Calculated properties

According to r²SCAN, ScGa3Al2N6 (R3) has an a-axis length of 5.592 Å and a lattice constant c of 15.25 Å. According to HSE03, neutral As on the Nb site (site 3 of 5) in TaNb7AsP7 (P2) (32 atoms per supercell) has an average DOS within approximately ±0.4 eV of the Fermi level of 0.280 states/eV per atom. According to GGA-PBEsol, Ti2MoAu (Fm-3m) has a cell volume per atom of 15.6 Å³ per atom. According to HSE06, a Cd substitutional on Pt in L11 PtCu (Cd doping level: 6.25%) has an average DOS within approximately ±0.4 eV of the Fermi level of 0.350 states/eV per atom.